| Formula | Symmetry | System | Functional | E_form [eV atom⁻¹] |
|---|---|---|---|---|
| rhombohedral SbScSeTe2 | No. 160 | 2D form, 1 layer | vdW-DF-C09 | -0.72 |